Calculated properties

When IrRhBaSi2 in I-4m2 is calculated with PET-OMat-S (machine-learned potential), the enthalpy of formation is -0.83 eV/atom. We ran AM05 on ordered YAs0.5Sb0.5 in P3m1 (remark: doubtful: it includes the strain energy of another functional's geometry) and found that its enthalpy of formation is -1.32 eV/atom.